Computed values

## Ca-doped polar orthorhombic Hf0.5Zr0.5O2 (Pca2₁) with Ca on 3.12% of cation sites and charge-compensating vacancies on 1.56% of O sites, (111) film, +2% biaxial strain, one Zr16Hf15CaO63 SQS
r2SCAN+rVV10 results
effective coordination number of Ca: 6.0
average length of bonds to Ca: 2.318 angstrom
effective coordination number of Hf: 6.6
average length of bonds to Hf: 2.138 angstrom
effective coordination number of Zr: 6.5
average length of bonds to Zr: 2.151 angstrom

## O-deficient, Ca-doped monoclinic ZrO2 (P21/c), 3.12% of cation sites holding Ca and 1.56% of O sites empty for charge neutrality, lattice-matched to the polar phase's (111) plane under +3% biaxial strain, own minimum-energy orientation, cation disorder from a single Zr31CaO63 SQS
r2SCAN+rVV10 results
effective coordination number of Ca: 5.9
average length of bonds to Ca: 2.290 angstrom
effective coordination number of Zr: 6.6
average length of bonds to Zr: 2.142 angstrom
effective coordination number of O: 3.4
average length of bonds to O: 2.143 angstrom

## tetragonal (P42/nmc) phase of HfO2 doped with Ca on 3.12% of cation sites, with 1.56% of the O sites vacant for charge compensation, lattice-matched to the polar phase's (001) plane under -3% biaxial strain, own minimum-energy orientation, cation disorder from a single Hf31CaO63 SQS
r2SCAN+rVV10 results
effective coordination number of Ca: 6.6
average length of bonds to Ca: 2.295 angstrom
effective coordination number of Hf: 6.5
average length of bonds to Hf: 2.118 angstrom
effective coordination number of O: 3.3
average length of bonds to O: 2.121 angstrom

## (111)-oriented SrTiO3/CaHfO3 perovskite superlattice, layers alternately 1 and 1 cation planes thick, stress-free, Pc space group
r2SCAN+rVV10 results
remark: not checked against measurements
effective coordination number of Ca: 7.3
largest Ca displacement magnitude u_max from ideal positions: 0.26 angstrom
mean Hf–X distance (X = bonded atom): 2.069 angstrom
length of the shortest bond to any hafnium atom: 2.062 angstrom
effective coordination number of Hf: 6
largest Hf displacement magnitude u_max from ideal positions: 0.03 angstrom

## (110)-oriented rock-salt MgO/CaO superlattice, 2 and 2 cation planes in turn, stress-free, space group Pmmn
r2SCAN+rVV10 results
remark: not checked against measurements
effective coordination number of Ca: 5.9
largest Ca displacement magnitude u_max from ideal positions: 0.06 angstrom
largest O displacement magnitude u_max from ideal positions: 0.15 angstrom

## O-deficient, Ca-doped monoclinic ZrO2 (P21/c), 3.12% of cation sites holding Ca and 1.56% of O sites empty for charge neutrality, no applied stress, one SQS realization with cell contents Zr31CaO63
r2SCAN+rVV10 results
effective coordination number of Ca: 5.9
average length of bonds to Ca: 2.273 angstrom
effective coordination number of Zr: 6.6
average length of bonds to Zr: 2.139 angstrom
effective coordination number of O: 3.4
average length of bonds to O: 2.142 angstrom

## Ca:Hf0.5Zr0.5O2 in the antipolar Pbca phase, 3.12 cation% Ca, with compensating V_O on 1.56% of O sites, no applied stress, one SQS realization with cell contents Zr16Hf15CaO63
r2SCAN+rVV10 results
effective coordination number of Ca: 6.0
average length of bonds to Ca: 2.303 angstrom
effective coordination number of Hf: 6.7
average length of bonds to Hf: 2.128 angstrom
effective coordination number of Zr: 6.7
average length of bonds to Zr: 2.147 angstrom

## perovskite (SrTiO3)_8 containing 4 substitutional Ca at Sr positions, one quasi-random supercell, (111)-oriented film, 0% epitaxial strain, P1 symmetry
r2SCAN+rVV10 results
remark: not checked against measurements
effective coordination number of Ca: 8.2
largest Ca displacement magnitude u_max from ideal positions: 0.47 angstrom
mean Ti–X distance (X = bonded atom): 1.941 angstrom
length of the shortest bond to any titanium atom: 1.823 angstrom
effective coordination number of Ti: 5.6
largest Ti displacement magnitude u_max from ideal positions: 0.17 angstrom

## wurtzite Al0.67Sc0.33N co-doped with Ca (4.17% of cation sites) and Ti (4.17% of cation sites), no applied stress, one SQS realization with cell contents Al28Sc16Ti2Ca2N48
r2SCAN+rVV10 results
effective coordination number of Ca: 4.0
average length of bonds to Ca: 2.254 angstrom
effective coordination number of N: 3.7
average length of bonds to N: 1.958 angstrom

## Ca-doped polar orthorhombic Hf0.5Zr0.5O2 (Pca2₁) with Ca on 6.25% of cation sites and charge-compensating vacancies on 3.12% of O sites, no applied stress, one SQS realization with cell contents Hf15Zr15Ca2O62
r2SCAN+rVV10 results
effective coordination number of Ca: 5.9
average length of bonds to Ca: 2.309 angstrom
effective coordination number of Hf: 6.6
average length of bonds to Hf: 2.125 angstrom
effective coordination number of Zr: 6.5
average length of bonds to Zr: 2.139 angstrom

## tetragonal ZrO2 in P42/nmc with Ca at 3.12% of the cation sites, compensating O vacancies at 1.56% and non-compensating O vacancies at 1.56% of the O sites, no applied stress, one SQS realization with cell contents Zr31CaO62
r2SCAN+rVV10 results
effective coordination number of Ca: 6.7
average length of bonds to Ca: 2.323 angstrom
effective coordination number of Zr: 6.6
average length of bonds to Zr: 2.154 angstrom
effective coordination number of O: 3.4
average length of bonds to O: 2.157 angstrom

## (La, Al) co-substituted perovskite CaTiO3 (2 La on Ca sites and 2 Al on Ti sites per 8 formula units), single quasirandom supercell with P1 symmetry at zero stress
r2SCAN+rVV10 results
remark: not checked against measurements
effective coordination number of Ca: 8.3
largest Ca displacement magnitude u_max from ideal positions: 0.24 angstrom
mean Ti–X distance (X = bonded atom): 1.944 angstrom
length of the shortest bond to any titanium atom: 1.876 angstrom
effective coordination number of Ti: 5.9
largest Ti displacement magnitude u_max from ideal positions: 0.08 angstrom

## tetragonal (P42/nmc) phase of ZrO2 doped with Ca on 6.25% of cation sites, with 3.12% of the O sites vacant for charge compensation, no applied stress, one SQS realization with cell contents Zr30Ca2O62
r2SCAN+rVV10 results
effective coordination number of Ca: 7.1
average length of bonds to Ca: 2.371 angstrom
effective coordination number of Zr: 6.7
average length of bonds to Zr: 2.151 angstrom
effective coordination number of O: 3.4
average length of bonds to O: 2.159 angstrom

## calcium and silicon co-doped Al0.67Sc0.33N, hexagonal BN-like polymorph with planarity enforced, 4.17% and 4.17% of cation sites respectively, no applied stress, one SQS realization with cell contents Al28Sc16Si2Ca2N48
r2SCAN+rVV10 results
effective coordination number of Ca: 4.9
average length of bonds to Ca: 2.257 angstrom
effective coordination number of N: 4.4
average length of bonds to N: 2.015 angstrom

## perovskite (SrTiO3)_8 containing 4 substitutional Ca at Sr positions, one quasi-random cell, (001) film clamped to the lattice of SrMoO3, space group Pm
r2SCAN+rVV10 results
remark: not checked against measurements; for one orientation of the dopants
effective coordination number of Ca: 7.9
largest Ca displacement magnitude u_max from ideal positions: 0.57 angstrom
mean Ti–X distance (X = bonded atom): 1.926 angstrom
length of the shortest bond to any titanium atom: 1.806 angstrom
effective coordination number of Ti: 5.1
largest Ti displacement magnitude u_max from ideal positions: 0.26 angstrom

## wurtzite Al0.75Sc0.25N co-doped with Ca (4.17% of cation sites) and Si (4.17% of cation sites), no applied stress, one SQS realization with cell contents Al32Sc12Si2Ca2N48
r2SCAN+rVV10 results
effective coordination number of Ca: 4.1
average length of bonds to Ca: 2.251 angstrom
effective coordination number of N: 3.7
average length of bonds to N: 1.926 angstrom

## tetragonal P42/nmc ZrO2 with Ca and Mo substituting 3.12% and 3.12% of the cations, respectively, no applied stress, one SQS realization with cell contents Zr30CaMoO64
r2SCAN+rVV10 results
effective coordination number of Ca: 7.8
average length of bonds to Ca: 2.347 angstrom
effective coordination number of Zr: 6.7
average length of bonds to Zr: 2.153 angstrom
effective coordination number of Mo: 4.0
average length of bonds to Mo: 1.796 angstrom

## polar orthorhombic (Pca21) HfO2 with Ca on 6.25% of the cation sites and compensating vacancies on 3.12% of the O sites, (001) film at -2% biaxial strain, one quasi-random Hf30Ca2O62 cell
r2SCAN+rVV10 results
effective coordination number of Ca: 5.8
average length of bonds to Ca: 2.284 angstrom
effective coordination number of Hf: 6.6
average length of bonds to Hf: 2.109 angstrom
effective coordination number of O: 3.4
average length of bonds to O: 2.113 angstrom

## tetragonal (P42/nmc) Hf0.5Zr0.5O2 with Ca on 3.12% of the cation sites, compensating vacancies on 1.56% of the O sites and uncompensated vacancies on 1.56% of the O sites, stress-free, one quasi-random Zr16Hf15CaO62 cell
r2SCAN+rVV10 results
effective coordination number of Ca: 6.7
average length of bonds to Ca: 2.324 angstrom
effective coordination number of Hf: 6.5
average length of bonds to Hf: 2.130 angstrom
effective coordination number of Zr: 6.6
average length of bonds to Zr: 2.157 angstrom

## anatase TiO2 with 2 Ca for Ti and 2 O vacancies in 8 formula units, lowest arrangement found, stress-free, space group P-1
r2SCAN+rVV10 results
remark: not checked against measurements; the anatase cell is probably only metastable; the anatase cell is partly reconstructed
effective coordination number of Ca: 5.9
largest Ca displacement magnitude u_max from ideal positions: 0.96 angstrom
largest O displacement magnitude u_max from ideal positions: 1.30 angstrom

## perovskite SrZrO3 with 4 Ca for Sr in 8 formula units, one quasi-random cell, stress-free, space group Pm
r2SCAN+rVV10 results
remark: not checked against measurements
effective coordination number of Ca: 6.4
largest Ca displacement magnitude u_max from ideal positions: 0.31 angstrom
mean Zr–X distance (X = bonded atom): 2.098 angstrom
length of the shortest bond to any zirconium atom: 2.078 angstrom
effective coordination number of Zr: 6
largest Zr displacement magnitude u_max from ideal positions: 0.04 angstrom

## perovskite CaTiO3 supercell of 8 formula units with 2 Ca replaced by La and another 1 Ca removed, most stable configuration found, fully relaxed cell, orthorhombic Pmm2
r2SCAN+rVV10 results
remark: not checked against measurements
effective coordination number of Ca: 7.3
largest Ca displacement magnitude u_max from ideal positions: 0.42 angstrom
mean Ti–X distance (X = bonded atom): 1.939 angstrom
length of the shortest bond to any titanium atom: 1.830 angstrom
effective coordination number of Ti: 5.6
largest Ti displacement magnitude u_max from ideal positions: 0.19 angstrom